Simulation summary

compound, space group, case, method, "closest germanium–tellurium distance, charge state 0 [Å]", "Ge displacement from the ideal lattice site, charge state 0 [Å]", "closest germanium–antimony distance, charge state -2 [Å]", "Ge displacement from the ideal lattice site, charge state -2 [Å]"
BiSbTe₃, P2/m, "Ge_Te, ordered alloy, 2n site with mixed 1 Sb / 2 Bi coordination, mean neighbour distance 3.04 Å", HSE06, 2.75, 0.31, 2.78, 0.26